First-principles data

Within r2SCAN meta-GGA, Li2PtIn (F-43m) is found to have an elastic constant C44 of 47.42 GPa and a Poisson's ratio (Hill average) of 0.357.
Within PET-MAD-S 1.6+D3(BJ) (machine-learned potential), MgZn2HgS4 (I-4) is found to have an elastic constant C44 of 34.58 GPa, a Poisson's ratio (Hill average) of 0.344, a longitudinal speed of sound in a polycrystal of 4.608 km/s, a transverse speed of sound in a polycrystal of 2.247 km/s and an elastic Debye temperature of 270.4 K.
Within MACE-MPA-0+D3(BJ) (machine-learned potential), Mg2Al2S3Te2 (P-3m1) is found to have an elastic constant C44 of 10.70 GPa and a Poisson's ratio (Hill average) of 0.294.
Within SevenNet-0 (machine-learned potential), Cd4SeTe3 (P3m1) (on the lattice of Cd4STe3) is found to have an elastic constant C44 of 8.26 GPa, a Poisson's ratio (Hill average) of 0.400, a longitudinal speed of sound in a polycrystal of 3.031 km/s, a transverse speed of sound in a polycrystal of 1.237 km/s and an elastic Debye temperature of 128.9 K.
LaLuPBi (R3m) was studied in MACE-MPA-0 (machine-learned potential), where its elastic constant C44 equals 53.61 GPa, its Poisson's ratio (Hill average) equals 0.278, its longitudinal speed of sound in a polycrystal equals 3.751 km/s, its transverse speed of sound in a polycrystal equals 2.079 km/s and its elastic Debye temperature equals 226.1 K.
Within MACE-MPA-0 (machine-learned potential), SrAl6Zn4 (P-6m2) is found to have an elastic constant C44 of 31.03 GPa, a Poisson's ratio (Hill average) of 0.312, a longitudinal speed of sound in a polycrystal of 4.707 km/s, a transverse speed of sound in a polycrystal of 2.459 km/s and an elastic Debye temperature of 312.9 K.
Ca3NiVO6 (R-3c) was studied in MACE-MPA-0 (machine-learned potential), where its elastic constant C44 equals 44.23 GPa, its Poisson's ratio (Hill average) equals 0.292, its longitudinal speed of sound in a polycrystal equals 7.055 km/s, its transverse speed of sound in a polycrystal equals 3.826 km/s and its elastic Debye temperature equals 553.1 K.
Within r2SCAN meta-GGA, TiAg (P4/mmm) is found to have an elastic constant C44 of 68.44 GPa.
Ti4VAl3 (I4/mmm) was studied in r2SCAN meta-GGA, where its elastic constant C44 equals 103.9 GPa, its Poisson's ratio (Hill average) equals 0.313, its longitudinal speed of sound in a polycrystal equals 6.913 km/s, its transverse speed of sound in a polycrystal equals 3.607 km/s and its elastic Debye temperature equals 479.4 K.
Within HISS+SOC, HfIr3 (Pm-3m) (at a pressure of 2 GPa) is found to have an elastic constant C44 of 258.2 GPa, a Poisson's ratio (Hill average) of 0.246, a longitudinal speed of sound in a polycrystal of 5.348 km/s, a transverse speed of sound in a polycrystal of 3.103 km/s and an elastic Debye temperature of 416.0 K.
Within PET-OMat-S (machine-learned potential), NbSi7C8 (P3m1) is found to have an elastic constant C44 of 95.96 GPa, a Poisson's ratio (Hill average) of 0.223, a longitudinal speed of sound in a polycrystal of 10.27 km/s, a transverse speed of sound in a polycrystal of 6.128 km/s and an elastic Debye temperature of 909.0 K.
Within PET-OMat-S (machine-learned potential), Ta2W2Ir (I4/mmm) is found to have an elastic constant C44 of 93.62 GPa and a Poisson's ratio (Hill average) of 0.369.
La2SnCl2 (R-3m) was studied in PET-OMat-S+D3(BJ) (machine-learned potential), where its elastic constant C44 equals 12.79 GPa and its Poisson's ratio (Hill average) equals 0.257.
Ti2TaVN2 (P4mm) was studied in PET-OMat-S (machine-learned potential), where its elastic constant C44 equals 84.24 GPa, its Poisson's ratio (Hill average) equals 0.308, its longitudinal speed of sound in a polycrystal equals 6.348 km/s, its transverse speed of sound in a polycrystal equals 3.340 km/s and its elastic Debye temperature equals 484.4 K.
CaAl2Te4 (I422) was studied in PET-OMat-S (machine-learned potential), where its elastic constant C44 equals 17.27 GPa and its Poisson's ratio (Hill average) equals 0.312.
Cd3Mg3S2Te4 (P3m1) was studied in PET-OMat-S (machine-learned potential), where its elastic constant C44 equals 11.13 GPa, its Poisson's ratio (Hill average) equals 0.348, its longitudinal speed of sound in a polycrystal equals 3.607 km/s, its transverse speed of sound in a polycrystal equals 1.742 km/s and its elastic Debye temperature equals 184.5 K.
Within MACE-MPA-0 (machine-learned potential), sodium tetrathiotantalate (I-42m) is found to have an elastic constant C44 of 8.89 GPa, a Poisson's ratio (Hill average) of 0.353, a longitudinal speed of sound in a polycrystal of 3.393 km/s, a transverse speed of sound in a polycrystal of 1.617 km/s and an elastic Debye temperature of 176.0 K.
Ir2NiSn (P4/mmm) was studied in SevenNet-0 (machine-learned potential), where its elastic constant C44 equals 51.13 GPa, its Poisson's ratio (Hill average) equals 0.393, its longitudinal speed of sound in a polycrystal equals 4.209 km/s, its transverse speed of sound in a polycrystal equals 1.767 km/s and its elastic Debye temperature equals 240.3 K.
Within PET-OMat-S (machine-learned potential), Ta4SiC2P (P-6m2) is found to have an elastic constant C44 of 173.2 GPa, a Poisson's ratio (Hill average) of 0.271, a longitudinal speed of sound in a polycrystal of 5.529 km/s, a transverse speed of sound in a polycrystal of 3.099 km/s and an elastic Debye temperature of 428.8 K.
Within rVV10, L12 Pt3Ge is found to have an elastic constant C44 of 48.53 GPa, a Poisson's ratio (Hill average) of 0.396, a longitudinal speed of sound in a polycrystal of 3.766 km/s, a transverse speed of sound in a polycrystal of 1.560 km/s and an elastic Debye temperature of 207.9 K.
GdAgOTe (P4/nmm) was studied in MACE-MPA-0 (machine-learned potential), where its elastic constant C44 equals 22.91 GPa, its Poisson's ratio (Hill average) equals 0.300, its longitudinal speed of sound in a polycrystal equals 3.500 km/s, its transverse speed of sound in a polycrystal equals 1.870 km/s and its elastic Debye temperature equals 224.9 K.
Hg5ZnS4Te2 (P3m1) was studied in Stillinger-Weber (force field), where its elastic constant C44 equals 17.86 GPa, its Poisson's ratio (Hill average) equals 0.367, its longitudinal speed of sound in a polycrystal equals 3.447 km/s, its transverse speed of sound in a polycrystal equals 1.580 km/s and its elastic Debye temperature equals 178.0 K.
Within PET-OMat-S (machine-learned potential), Nb4Re (I4/m) is found to have an elastic constant C44 of 41.21 GPa, a Poisson's ratio (Hill average) of 0.382, a longitudinal speed of sound in a polycrystal of 5.060 km/s, a transverse speed of sound in a polycrystal of 2.209 km/s and an elastic Debye temperature of 285.9 K.
Cd4SSe2Te (P-4m2) was studied in PET-OMAD-S+D3(BJ) (machine-learned potential), where its elastic constant C44 equals 20.02 GPa, its Poisson's ratio (Hill average) equals 0.382, its longitudinal speed of sound in a polycrystal equals 3.583 km/s, its transverse speed of sound in a polycrystal equals 1.566 km/s and its elastic Debye temperature equals 174.0 K.